Computed values

the gas-phase dissociative ionization e⁻ + HfF2(OH)2 → HfF(OH)2 + F⁺ + 2 e⁻ / CCSD(T)//ωB97X-D3(BJ) (remark: not checked against measurements) / thermochemical threshold at 0 K 24.27 eV
dissociative ionization of gas-phase SnFI by electron impact to give SnI⁺ + F + 2e⁻ / ωB97M-V//ωB97X-D3(BJ) (remark: not checked against measurements) / thermochemical threshold at 0 K 11.97 eV
the gas-phase dissociative ionization e⁻ + SiOClBr → SiOBr⁺ + Cl + 2 e⁻ / B2GP-PLYP-D3(BJ)//ωB97X-D3(BJ) (remark: not checked against measurements) / thermochemical threshold at 0 K 13.19 eV
gas-phase negative ion formation via e⁻ + SbH2(NH2) → SbH(NH2)⁻ + H / r2SCAN-D4//ωB97X-D3(BJ) (remark: not checked against measurements) / thermochemical threshold at 0 K 1.65 eV
the gas-phase dissociative electron attachment e⁻ + PH2(SMe) → PH2⁻ + SMe / r2SCAN-D4//ωB97X-D3(BJ) (remark: not checked against measurements) / thermochemical threshold at 0 K 1.46 eV
gas-phase negative ion formation via e⁻ + GeF2(OH) → GeF(OH)⁻ + F / CCSD(T)//ωB97X-D3(BJ) (remark: not checked against measurements) / thermochemical threshold at 0 K 2.59 eV
gas-phase dissociative ionization e⁻ + MgCl(NMe2) → Mg(NMe2) + Cl⁺ + 2 e⁻ / r2SCAN-D4//ωB97X-D3(BJ) (remark: not checked against measurements) / thermochemical threshold at 0 K 17.77 eV
gas-phase dissociative ionization e⁻ + AsH2(SiMe3) → AsH(SiMe3) + H⁺ + 2 e⁻ / CCSD(T)//ωB97X-D3(BJ) (remark: not checked against measurements) / thermochemical threshold at 0 K 16.71 eV
gas-phase dissociative attachment (e + SiCl2(OH)2 → OH⁻ + SiCl2(OH)) / CCSD(T)//ωB97X-D3(BJ) (remark: not checked against measurements) / thermochemical threshold at 0 K 3.93 eV
the gas-phase dissociative electron attachment e⁻ + CF3CH2CF3 → CF3CHCF3⁻ + H, parent molecule: 1,1,1,3,3,3-hexafluoropropane / B2GP-PLYP-D3(BJ)//ωB97X-D3(BJ) (remark: not checked against measurements) / thermochemical threshold at 0 K 1.85 eV
the gas-phase dissociative ionization e⁻ + WOCl4(C2H4) → WCl4(C2H4) + O⁺ + 2 e⁻ / PBE0-D3(BJ)//ωB97X-D3(BJ) (remark: not checked against measurements; a ground state's spin is unsure) / thermochemical threshold at 0 K 19.38 eV
gas-phase dissociative attachment (e + P(CF3)3 → CF3⁻ + P(CF3)2) / ωB97M-V//ωB97X-D3(BJ) (remark: not checked against measurements) / thermochemical threshold at 0 K 1.21 eV
gas-phase dissociative electron attachment e⁻ + Si(O)HMe → Si(O)Me⁻ + H / PBE0-D3(BJ)//ωB97X-D3(BJ) (remark: not checked against measurements) / thermochemical threshold at 0 K 1.66 eV
gas-phase negative ion formation via e⁻ + SnH2 → SnH⁻ + H / ωB97M-V//ωB97X-D3(BJ) (remark: not checked against measurements) / thermochemical threshold at 0 K 1.50 eV
gas-phase dissociative ionization e⁻ + InMe2(SH) → InMe(SH) + CH3⁺ + 2 e⁻ / PBE0-D3(BJ)//ωB97X-D3(BJ) (remark: not checked against measurements) / thermochemical threshold at 0 K 12.56 eV
dissociative ionization of gas-phase ReI4 by electron impact to give ReI3⁺ + I + 2e⁻ / B2GP-PLYP-D3(BJ)//ωB97X-D3(BJ) (remark: not checked against measurements) / thermochemical threshold at 0 K 9.93 eV
gas-phase dissociative ionization e⁻ + MoCl4(PMe3)2 → MoCl4(PMe3) + PMe3⁺ + 2 e⁻ / r2SCAN-D4//ωB97X-D3(BJ) (remark: not checked against measurements) / thermochemical threshold at 0 K 8.81 eV
gas-phase ion-pair formation e⁻ + AlCl(OEt) → Al(OEt)⁺ + Cl⁻ + e⁻ / ωB97M-V//ωB97X-D3(BJ) (remark: not checked against measurements) / thermochemical threshold at 0 K 7.98 eV
gas-phase dissociative ionization e⁻ + Ta(NtBu)Cl3 → Ta(NtBu)Cl2 + Cl⁺ + 2 e⁻ / ωB97M-V//ωB97X-D3(BJ) (remark: not checked against measurements) / thermochemical threshold at 0 K 17.87 eV
dissociative ionization of gas-phase HfCl3I by electron impact to give HfCl2I⁺ + Cl + 2e⁻ / r2SCAN-D4//ωB97X-D3(BJ) (remark: not checked against measurements) / thermochemical threshold at 0 K 12.84 eV
appearance of Br⁺ from gaseous YCl2Br under electron impact (co-products: YCl2 + 2 e⁻) / CCSD(T)//ωB97X-D3(BJ) (remark: not checked against measurements) / thermochemical threshold at 0 K 16.31 eV
gas-phase dissociative ionization e⁻ + Mo(NtBu)2(OH) → Mo(NtBu)2⁺ + OH + 2 e⁻ / ωB97M-V//ωB97X-D3(BJ) (remark: not checked against measurements) / thermochemical threshold at 0 K 11.08 eV
reaction OsOCl(g) + e⁻ → OsO⁺(g) + Cl⁻(g) + e⁻ / ωB97M-V//ωB97X-D3(BJ) (remark: not checked against measurements; a ground state's spin is unsure) / thermochemical threshold at 0 K 10.00 eV
H⁻ production by DEA to gas-phase HfH2F with HfHF as the neutral fragment / B2GP-PLYP-D3(BJ)//ωB97X-D3(BJ) (remark: not checked against measurements; a structure keeps a stray imaginary mode) / thermochemical threshold at 0 K 2.69 eV
gas-phase negative ion formation via e⁻ + BH2(OH) → BH(OH)⁻ + H / CCSD(T)//ωB97X-D3(BJ) (remark: not checked against measurements) / thermochemical threshold at 0 K 4.30 eV
gas-phase negative ion formation via e⁻ + IrBr(CO) → Ir(CO)⁻ + Br / ωB97M-V//ωB97X-D3(BJ) (remark: not checked against measurements; unsure, as CCSD(T) disagrees) / thermochemical threshold at 0 K 2.00 eV
appearance of H⁺ from gaseous AsH(CF3) under electron impact (co-products: As(CF3) + 2 e⁻) / r2SCAN-D4//ωB97X-D3(BJ) (remark: not checked against measurements) / thermochemical threshold at 0 K 16.55 eV
dissociative ionization of gas-phase NHBr by electron impact to give NBr⁺ + H + 2e⁻ / r2SCAN-D4//ωB97X-D3(BJ) (remark: not checked against measurements) / thermochemical threshold at 0 K 13.92 eV
the gas-phase dissociative ionization e⁻ + HfF(NH3) → Hf(NH3)⁺ + F + 2 e⁻ / CCSD(T)//ωB97X-D3(BJ) (remark: not checked against measurements; spin-contaminated) / thermochemical threshold at 0 K 12.52 eV
gas-phase dissociative electron attachment e⁻ + Y(vinyl)Cl2 → Y(vinyl)Cl + Cl⁻ / B2GP-PLYP-D3(BJ)//ωB97X-D3(BJ) (remark: not checked against measurements) / thermochemical threshold at 0 K 1.85 eV
gas-phase dissociative ionization e⁻ + HfCl(OEt) → Hf(OEt) + Cl⁺ + 2 e⁻ / r2SCAN-D4//ωB97X-D3(BJ) (remark: not checked against measurements; the spin-orbit correction may lower a closed shell slightly too much) / thermochemical threshold at 0 K 18.31 eV
appearance of H⁺ from gaseous InHF2 under electron impact (co-products: InF2 + 2 e⁻) / r2SCAN-D4//ωB97X-D3(BJ) (remark: not checked against measurements) / thermochemical threshold at 0 K 16.39 eV